formula  case  theory  remark  result
SiO2(101) (α-cristobalite, 4.9 single silanols/nm²)  reaction O-H* + TiI4 → O-TiI3* + HI (first ligand exchange), periodic cell with a 1.63 nm² cross section  rev-vdW-DF2//r2SCAN+rVV10  not checked against measurements  energy change on reactant adsorption (adsorbed minus separated) -0.62 eV; reaction energy with reactants and products at infinite separation -0.26 eV; ΔE from infinitely separated reactants to infinitely separated products for the best of the sites tested -0.37 eV; ΔE_rxn from separated reactants to products still adsorbed on the surface -0.68 eV; gaseous product desorption energy 0.42 eV
β-Si3N4(0001) surface with OH and NH densities of 6.0 and 6.0 nm⁻², respectively  reaction O-H* + SiMe3(NMe2) → O-SiMe3* + HNMe2 (SiMe3(NMe2) = (dimethylamino)trimethylsilane), lateral cell area: 1.50 nm²  optB88-vdW//r2SCAN+rVV10  r2SCAN+rVV10 missed its lab check on barriers; a higher saddle may lie on the way; the saddle covers only part of the step; the slab has a lower form  activation energy from the adsorbed state 0.63 eV; ETS − E(separated reactants) -0.47 eV
an isolated pair of neutral Rh and Os atoms  lowest electronic state found, relative to the separate atoms  scalar-relativistic CCSD(T)  not checked against measurements  potential energy of interaction with the atoms 0.4 Å apart 7722.4 eV
reaction CoCp(CO)* → Co(CO)* + (Cp)* on Co(0001)  -  r2SCAN+rVV10//rev-vdW-DF2  the same calculation in rev-vdW-DF2 missed its lab check; the saddle has no imaginary mode on a rigid slab; its magnetic state may differ from rev-vdW-DF2's; the barrier may be far too high, as the path may not begin at the reactant's lowest pose  activation barrier relative to the adsorbed reactant 0.73 eV
TiN(111) surface with 1 ML of NH at the lattice positions of the next N layer  reaction N-H* + RuO4 → N* and (RuO4·H)*, lateral cell area: 0.93 nm²  optB88-vdW//r2SCAN+rVV10  r2SCAN+rVV10 missed its lab check on barriers; a structure isn't fully relaxed; includes a rearrangement of the surface  activation energy from the adsorbed state 0.56 eV
Si(110):H (1 H per top Si)  etch step H2O2(g) → H2O (near the surface, with no covalent bond to it) + O (on the site's own Si and its neighbour Si), with the surface's Si-Si parted (the first reaction of H2O2 near the Si-Si back bond of (*Si)(*SiH)2Si(OH)), periodic slab with a lateral area of 1.25 nm²  HSE06-D3(BJ)//r2SCAN+rVV10  not checked against measurements  energy change on adsorption of the intact reactant (negative if bound) -0.36 eV; E(product) − E(separated reactants) -5.14 eV
amorphous gallium zinc oxide with an atomic Ga:Zn ratio of 2:1  H atom (of a hydroxyl; nearest O at 0.983 and 2.01 Å; its O has Ga at 1.94 Å (which has 5 O), Ga at 2.01 Å (5 O)) at interstitial H (charge +1; as a hydroxyl; nearest metals Ga at 2.4 Å, Ga at 2.5 Å, Zn at 2.8 Å, Zn at 2.9 Å and Zn at 3.3 Å)  LAK on r2SCAN geometries  such values missed their lab check, which had only other elements; a learned potential made the glass; includes a lasting rearrangement of the glass  C_Q (e²qQ/h) of ²H 0.241 MHz; quadrupolar asymmetry parameter ηQ 0.07
amorphous indium gallium zinc oxide with an atomic ratio of In:Ga:Zn = 4:1:1  O atom (bonded to 4 In at 2.09 to 2.26 Å), pristine, quenched model 3  r2SCAN  such values missed their lab check; a learned potential made the glass  oxygen-17 quadrupolar coupling C_Q 2.34 MHz; quadrupolar asymmetry parameter ηQ 0.87